Crystal	Space group	Functional	Mean distance from Ba to its 3 nearest neighbours [Å]	Mean distance from Sr to its 3 nearest neighbours [Å]
monoclinic BaSrZnO2Br2	No. 8	r2SCAN	2.590	2.458